HfNiCu2 (space group Pmmn, no. 59) by r2SCAN meta-GGA → electrical resistivity of a square nanowire 8 nm wide at 300 K (r2SCAN) 27.3 micro-ohm cm
YHf2N2 (space group R-3m, no. 166) by r2SCAN meta-GGA → electrical resistivity of a square nanowire 8 nm wide at 300 K (r2SCAN) 59.6 micro-ohm cm
Mg2Sc2Zr6C3N7 (space group Cmmm, no. 65) by r2SCAN meta-GGA → electrical resistivity of a square nanowire 8 nm wide at 300 K (r2SCAN) 47.1 micro-ohm cm